Computed values

Task: estimate the r2SCAN meta-GGA result for PdAuCu₃ (001) (C2/c) (d_slab = 8.7 Å).
Answer: work function φ 4.95 eV

Task: estimate the rVV10 result for an ultrathin sheet of MnPdTe₂ (R3m) (thickness 1 layer) (remark: doubtful).
Answer: work function φ 4.83 eV

Q: What does DFT-LDA give for Sc substituting for Ga in SC16 GaAs (Pa-3) (1 in 16)?
A: The calculated energy separation between the highest filled and lowest empty states is 0.018 eV.

Task: estimate the HSEsol result for the (11-20) surface of CaZn (R-3m) (10.9 Å film).
Answer: work function φ 3.25 eV

Q: What does GGA-PBEsol give for La3CuO6 (P2/m)?
A: The V/N is 14.5 Å3/atom.

Task: estimate the PET-MAD-S 1.6 (machine-learned potential) result for Sb-site Pb (5-fold site) in Sr₂MgIr₄Sb₃ (P4̄m2) (1 out of 12).
Answer: energy of substitution 1.12 eV

Task: estimate the HSE06 hybrid DFT result for the (110) surface of Ca2Ta2O7 (C2/m) (5.4 Å film).
Answer: electron affinity (EA) 2.42 eV

Q: What does MS0 give for RaCa₂As₂ (112̄0) (P3̄m1) (d_slab = 7.3 Å)?
A: The electron affinity (EA) is 2.63 eV.

Task: estimate the WC result for Sr-site La in double perovskite Sr₂CoNbO₆ (Fm3̄m) (1 out of 8).
Answer: max. atomic spin moment m_s 2.545 μ_B

Q: What does GAM give for SrPdAuSi₂ (I4̄m2)?
A: The DOS near E_F (about ±0.2 eV) is 0.424 states/eV per atom.

Q: What does LAK give for Ca₄Cd₃HgGe₄ (I4̄2m) (remark: doubtful: it includes the strain energy of another functional's geometry)?
A: The heat of formation is -0.33 eV/atom.

Q: What does r2SCAN+SOC give for a neutral W vacancy (site 3 of 3) in VW5N6 (P-6m2) (48-atom cell)?
A: The DOS near E_F (about ±0.4 eV) is 0.390 states/eV per atom.

Task: estimate the HSE06 hybrid DFT result for RuIn₂BiO₈ (Cmmm) (remark: doubtful: a missing or small moment may come from starting with too little spin, or none).
Answer: DOS near E_F (about ±0.4 eV) 0.005 states/eV per atom and max. atomic spin moment m_s 0.664 μ_B

Task: estimate the r2SCAN meta-GGA result for Se-site S (next to 3 Cu and 1 Ge) in orthorhombic Cu₂GeSe₃ (1 out of 15).
Answer: energy of substitution -0.28 eV

Task: estimate the DFT-LDA result for Ba₃In₂WO₉ (P3̄m1).
Answer: calculated largest gap near E_F 2.396 eV and calculated energy separation between the highest filled and lowest empty states 2.396 eV

Task: estimate the GGA-PBEsol result for Sc₃RhNi₂Si₂Ge (Pm).
Answer: heat of formation -0.95 eV/atom

Q: What does HSE06 hybrid DFT give for the (110) surface of MgZrN2 (I41/amd) (7.9 Å film)?
A: The electron affinity (EA) is 2.48 eV.

Task: estimate the GGA-PBEsol result for U₃Fe₂Si₇ (P2/m).
Answer: DOS near E_F (about ±0.4 eV) 1.505 states/eV per atom, spin polarisation near the Fermi level 40.38 % and max. atomic spin moment m_s 1.472 μ_B

Task: estimate the DFT-LDA result for O substituting for Cl in CdSnSCl2 (Cmcm) (1 in 12).
Answer: M_tot per cell 1 μ_B and max. atomic spin moment m_s 0.413 μ_B

Task: estimate the r2SCAN meta-GGA result for V₆CuAg₃ (Amm2).
Answer: heat of formation 0.16 eV/atom

Q: What does r2SCAN meta-GGA give for Zr₃Pd₅ (P4/mmm)?
A: The lattice parameter a is 3.463 Å and the c is 11.72 Å.

Task: estimate the r2SCAN+D3(BJ)-ATM result for MgZnTe₂ (010) (Pna2₁) (d_slab = 8.9 Å).
Answer: calculated band gap 2.91 eV

Task: estimate the r2SCAN meta-GGA result for Ge-site Be in Cu₂GeTe₃ (Cm) (1 out of 5).
Answer: lattice parameter a 7.291 Å, lattice constant b 12.60 Å, c 4.173 Å, avg. dopant–NN distance (4 neighbors) 2.469 Å and ΔV_atom/V_atom -2.385 %

Q: What does r2SCAN meta-GGA give for a neutral Sn vacancy (site 3 of 3) in Ba2Pt3AgSn4 (P-4m2) (30-atom cell)?
A: The average outward displacement of the defect's nearest neighbors is -0.222 Å and the maximum atomic displacement in the host lattice is 0.956 Å.

Task: estimate the r2SCAN+D3(BJ)+SOC result for a neutral Ga vacancy (9-fold site) in SrPtGa6 (P4/mmm) (32-atom cell).
Answer: DOS near E_F (about ±0.4 eV) 0.312 states/eV per atom

Task: estimate the r2SCAN+rVV10 result for Co-site Fe (site 3 of 3) in RuCoAl₂ (P4mm) (1 out of 12).
Answer: DOS near E_F (about ±0.4 eV) 0.546 states/eV per atom

Q: What does optB88-vdW give for HgGe₂S₂ (112̄0) (R3̄m) (d_slab = 3.6 Å)?
A: The electron affinity (EA) is 4.50 eV.

Q: What does r2SCAN meta-GGA give for the (001) surface of NaAg2Cl3 (I4/mmm) (16.4 Å film)?
A: The IP is 5.83 eV.

Q: What does HSE06 hybrid DFT give for MgRhPdZn (F-43m) (remark: doubtful: it includes the strain energy of another functional's geometry)?
A: The heat of formation is -0.74 eV/atom.

Task: estimate the HSE06 hybrid DFT result for a neutral Ta monovacancy (next to 3 Se and 3 Te) in TaWSe₂Te₂ (P3m1) (36 atoms/cell).
Answer: DOS near E_F (about ±0.4 eV) 0.271 states/eV per atom

Q: What does rev-vdW-DF2 give for MgRuRhSi (F4̄3m)?
A: The DOS near E_F (about ±0.4 eV) is 0.376 states/eV per atom.

Q: What does HSE06 hybrid DFT give for HfTa₂Nb₂C₅ (100) (C2/m) (d_slab = 10.6 Å) (remark: doubtful)?
A: The work function φ is 3.78 eV.